[r²SCAN+rVV10] C12H14N4O4Zn (space group No. 15): mean Bader charge (Zn) = 1.39 e, mean Bader charge (C) = 0.66 e, mean Bader charge (O) = -1.26 e, mean Bader charge (N) = -1.33 e, mean Bader charge (H) = 0.08 e
[r²SCAN+rVV10] C4H12CoN2O6S2 (space group No. 14): electrons per atom (filled shells, C 2p) = 2.9, band centre from the valence band top (filled shells, C 2p) = -5.94 eV, electrons per atom (filled shells, O 2p) = 4.9, band centre from the valence band top (filled shells, O 2p) = -4.44 eV, electrons per atom (filled shells, S 3p) = 1.3, band centre from the valence band top (filled shells, S 3p) = -7.61 eV
[DFT-r2SCAN] Ba2Zn3Ga5 (space group P-4m2): elastic constant (C11) = 90.6 GPa, elastic constant (C12) = 24.3 GPa, elastic constant (C13) = 40.3 GPa, elastic constant (C33) = 80.7 GPa, elastic constant (C44) = 35.5 GPa, elastic constant (C66) = 28.8 GPa
[r²SCAN+U] Ce6PaO12 (space group No. 148): electrons per atom (filled shells, Ce 5d) = 1.2, band centre from the Fermi level (filled shells, Ce 5d) = -4.60 eV, electrons per atom (filled shells, Ce 4f) = 1.0, band centre from the Fermi level (filled shells, Ce 4f) = -0.77 eV, electrons per atom (filled shells, Pa 6d) = 1.6, band centre from the Fermi level (filled shells, Pa 6d) = -5.31 eV